BeZnS₂ (Pna2₁, No. 33) by DFT-HSE06 => average volume per atom 17 Å³ per atom
Au₇Ag₄Pd (P3m1, No. 156) by DFT-r2SCAN => average volume per atom 17 Å³ per atom
K3SbH2 (P4mm) by r²SCAN+rVV10 => average volume per atom 26 Å³ per atom
Ta4SiS2 (I4/mcm) by DFT-r2SCAN => average volume per atom 17 Å³ per atom
Al₇Zr₂Ba₂As (P3̄m1, No. 164) by DFT-PBEsol => average volume per atom 24 Å³ per atom
Al₃Ca₈ (P1̄, No. 2) by DFT-r2SCAN => average volume per atom 32 Å³ per atom
Cu₂Ho₃Si₄ (P6̄2m, No. 189) by DFT-r2SCAN => average volume per atom 18 Å³ per atom
Li2MgZrO4 (I-4m2) by DFT-HSE06 => average volume per atom 10 Å³ per atom